Compound & Case & Method & Remark & Log10 of the Eyring rate per bond in s⁻¹ (80 °C, 1 mol/L of etchant) \\
\hline
Ti-N bond cleavage of TiF3-NH2 by aqueous HO2⁻ with retention of its O-O bond, as a cluster model of the oxidised surface of a nitride of Ti & 3 additional explicit water molecules, 1 M etchant, pathway in which the metal first binds the incoming group & PBE0-D3(BJ)/SMD//B3LYP-D4 & this method missed its lab check; the change with temperature is unreliable; the metal has fewer neighbors than in many solids, so may react far more easily than its film; the metal may hold too few waters; ωB97M-V's barriers on metals are below measured ones & 7.4 \\